Calculated properties

gaseous GaBrI, name: bromoiodogallium by binary-encounter-Bethe (BEB) theory on Hartree-Fock orbitals with an ωB97M-V threshold (remark: not checked against measurements) => maximum total ionisation cross section by electron impact 12.1 Å², electron energy E_max at peak ionization cross section 58 eV
gaseous GaCl(NMe2)2, name: chlorobis(dimethylamido)gallium by binary-encounter-Bethe (BEB) theory on Hartree-Fock orbitals with an ωB97M-V threshold (remark: not checked against measurements) => maximum total ionisation cross section by electron impact 20.8 Å², electron energy E_max at peak ionization cross section 76 eV
gaseous In(CF3), name: (trifluoromethyl)indium by binary-encounter-Bethe (BEB) theory on Hartree-Fock orbitals with an ωB97M-V threshold (remark: not checked against measurements) => maximum total ionisation cross section by electron impact 8.32 Å², electron energy E_max at peak ionization cross section 104 eV
gaseous WO2H, name: hydridodioxotungsten by binary-encounter-Bethe (BEB) theory on Hartree-Fock orbitals with an ωB97M-V threshold (remark: not checked against measurements; Hartree-Fock's electronic state may differ from DFT's) => maximum total ionisation cross section by electron impact 7.09 Å², electron energy E_max at peak ionization cross section 88 eV
gaseous Cr(CO)6, name: hexacarbonylchromium by binary-encounter-Bethe (BEB) theory on Hartree-Fock orbitals with an ωB97M-V threshold (remark: not checked against measurements; its ionization threshold is unsure; Hartree-Fock's electronic state may differ from DFT's) => maximum total ionisation cross section by electron impact 18.6 Å², electron energy E_max at peak ionization cross section 100 eV
gaseous SeH(iPr), name: hydrido(isopropyl)selenium by binary-encounter-Bethe (BEB) theory on Hartree-Fock orbitals with an ωB97M-V threshold (remark: not checked against measurements) => maximum total ionisation cross section by electron impact 12.6 Å², electron energy E_max at peak ionization cross section 68 eV
gaseous TaH4, name: tantalum tetrahydride by binary-encounter-Bethe (BEB) theory on Hartree-Fock orbitals with an ωB97M-V threshold (remark: not checked against measurements; Hartree-Fock's electronic state may differ from DFT's) => maximum total ionisation cross section by electron impact 7.04 Å², electron energy E_max at peak ionization cross section 62 eV
gaseous Ta(NtBu)(OH)2, name: (tert-butylimido)dihydroxotantalum by binary-encounter-Bethe (BEB) theory on Hartree-Fock orbitals with an ωB97M-V threshold (remark: not checked against measurements; Hartree-Fock's electronic state may differ from DFT's) => maximum total ionisation cross section by electron impact 20.6 Å², electron energy E_max at peak ionization cross section 78 eV